Computed values

With r2SCAN on HSE06 geometries, we obtain for Mn on Al's site in wurtzite AlN (P63mc) (charge 0, spin 2, about C3v symmetry, nucleus: Al with 4 N at 1.88 to 1.91 Å, 3.09 Å from the atom with the most spin, mean of 3 alike) (remark: the isotropic part lacks core polarization) an isotropic hyperfine parameter a for ²⁷Al of 5.99 MHz and a ²⁷Al anisotropic hyperfine constant b (A∥ = a + 2b) of 0.78 MHz.
With PBEsol on HSE06 geometries, we obtain for F substituting for O next to Ca substituting for Al in alpha-Al₂O₃ (charge +1, spin 1/2, about C1 symmetry, nucleus: Al with 6 O at 1.80 to 2.17 Å, 2.17 Å from the atom with the most spin) (remark: the isotropic part lacks core polarization) an isotropic hyperfine parameter a for ²⁷Al of -14.0 MHz and a ²⁷Al anisotropic hyperfine constant b (A∥ = a + 2b) of 0.06 MHz.